First-principles data

free-standing (001) slab of antipolar orthorhombic (Pbca) ZrO2 with 5 cation layers, orientation given in the axes of a 10.1 × 5.3 × 5.1 Å cell, both faces clean by one-shot HSE06 on r²SCAN+rVV10 orbitals and geometries (remark: not checked against measurements) → specific surface energy (mean of both faces) 1.67 J/m², energy difference E − Em (m: bulk monoclinic P21/c phase) 608.1 meV per cation, energy of the parent bulk crystal relative to the bulk monoclinic (P21/c) phase 54.5 meV per cation
isolated slab with 5 metal-atom layers built from bulk Fm-3m HfO2 in the (111) orientation, in-plane lattice relaxed, with areas as cut, bare, held to its symmetry by r²SCAN+rVV10 (remark: not checked against measurements; keeps its phase only while its symmetry is held) → specific surface energy (mean of both faces) 1.20 J/m², energy difference E − Em (m: bulk monoclinic P21/c phase) 532.0 meV per cation, abs. face-to-face vacuum-level offset 0.00 eV
free-standing (001) slab of monoclinic (P21/c) Hf0.5Zr0.5O2 with 8 cation layers, Hf and Zr alternating from plane to plane, clean and uncapped by LDA on r²SCAN+rVV10 geometries (remark: not checked against measurements) → specific surface energy (mean of both faces) 1.91 J/m², energy difference E − Em (m: bulk monoclinic P21/c phase) 396.3 meV per cation, energy of the parent bulk crystal relative to the bulk monoclinic (P21/c) phase 0.3 meV per cation, abs. face-to-face vacuum-level offset 0.15 eV